Simulation summary

* VTa4CrB6 (P2/m, No. 10): r2SCAN meta-GGA mean bond length between the V site and its 6 nearest neighbours 2.162 Å
* VTaSe4 (P2/m, No. 10): rev-vdW-DF2 mean bond length between the V site and its 6 nearest neighbours 2.523 Å
* VTa2Se4 (C2/m): DFT (PBEsol) mean bond length between the V site and its 6 nearest neighbours 2.560 Å
* V2SnO6 (C2/c, No. 15): r2SCAN meta-GGA mean bond length between the V site and its 6 nearest neighbours 1.917 Å
* VZrSe4 (P2/m, No. 10): r2SCAN+rVV10 mean bond length between the V site and its 6 nearest neighbours 2.550 Å
* Pt3VS8 (C2/m, No. 12): rVV10 mean bond length between the V site and its 6 nearest neighbours 2.425 Å
* MoVSe4 (Cm, No. 8): r2SCAN+D3(BJ) mean bond length between the V site and its 6 nearest neighbours 2.476 Å
* VZrMg2N4 (P2/m, No. 10): r2SCAN meta-GGA mean bond length between the V site and its 6 nearest neighbours 2.097 Å
* vanadium dioxide (C2/m, No. 12): r2SCAN meta-GGA mean bond length between the V site and its 6 nearest neighbours 1.924 Å
* V2WS2Se4 (Cm, No. 8): r2SCAN+D3(BJ) mean bond length between the V site and its 6 nearest neighbours 2.432 Å
* V2CuSe4 (C2/m, No. 12): r2SCAN meta-GGA mean bond length between the V site and its 6 nearest neighbours 2.524 Å
* Sn2VS4Se2 (C2/m, No. 12): rVV10 mean bond length between the V site and its 6 nearest neighbours 2.492 Å
* VHfSeTe3 (Pm, No. 6): r2SCAN+rVV10 mean bond length between the V site and its 6 nearest neighbours 2.727 Å
* Sn2VS3Te2Se (Cm, No. 8): rev-vdW-DF2 mean bond length between the V site and its 6 nearest neighbours 2.487 Å
* lithium orthovanadate (P2/c, No. 13): HSE06 hybrid DFT mean bond length between the V site and its 6 nearest neighbours 1.899 Å